Computed values

formula; space group; case; theory; remark; result
ordered Cr4In0.5Ga0.5; P4/n, tetragonal; 2 + 2 superlattice; HSE06; doubtful: it includes the strain energy of another functional's geometry; enthalpy of formation 1.0 eV/atom
MoPtSi; Pnma, orthorhombic; -; PET-MAD-S 1.6 (machine-learned potential); -; Debye temperature (elastic) 359.8 K